First-principles data

## LaY$_{3}$Co$_{8}$P$_{8}$ (P4/mmm, tetragonal)
r2SCAN results
electrons per atom (filled shells, La 5d): 2.2
band centre from the Fermi level (filled shells, La 5d): -3.09 eV
electrons per atom (filled shells, La 4f): 0.2
band centre from the Fermi level (filled shells, La 4f): -1.82 eV
electrons per atom (filled shells, Y 4d): 2.3
electrons per atom (filled shells, Co 3d): 8.0

## Rb$_{2}$TlPaI$_{8}$ (P$\bar{1}$, triclinic)
r2SCAN+rVV10 results
electrons per atom (filled shells, Rb 4p): 6.0
band centre from the valence band top (filled shells, Rb 4p): -10.12 eV
electrons per atom (filled shells, Tl 6s): 2.0
band centre from the valence band top (filled shells, Tl 6s): -4.33 eV
electrons per atom (filled shells, Tl 6p): 0.9
electrons per atom (filled shells, Pa 6d): 2.8

## SrNi$_{4}$Sn$_{6}$ (I$\bar{4}$2m, tetragonal)
r2SCAN results
electrons per atom (filled shells, Ni 3d): 9.0
band centre from the Fermi level (filled shells, Ni 3d): -2.25 eV
electrons per atom (filled shells, Sn 5s): 1.5
band centre from the Fermi level (filled shells, Sn 5s): -7.75 eV
electrons per atom (filled shells, Sn 5p): 2.8
band centre from the Fermi level (filled shells, Sn 5p): -3.56 eV

## KSbF$_{6}$ (P4$_{2}$/mcm, tetragonal)
r2SCAN results
electrons per atom (filled shells, K 3p): 6.0
band centre from the valence band top (filled shells, K 3p): -8.46 eV
electrons per atom (filled shells, Sb 5s): 0.6
band centre from the valence band top (filled shells, Sb 5s): -6.41 eV
electrons per atom (filled shells, Sb 5p): 0.8
band centre from the valence band top (filled shells, Sb 5p): -3.36 eV